Within r2SCAN+rVV10, a Cl atom (bonded to 3 W of the surface) of the adsorbed product of the step TiCl4 → TiCl3* + Cl* on W(110)-(2×1)-O (θ = 1/2, 3-fold hollow sites) (surface concentration Γ = 0.88 nm⁻²) (remark: the product may have lower forms) is found to have a shortest bond length Cl-W (to the surface) of 2.48 Å, a longest bond length Cl-W (to the surface) of 2.70 Å and a height above the adsorbate-free surface's top heavy atom of 0.8 Å.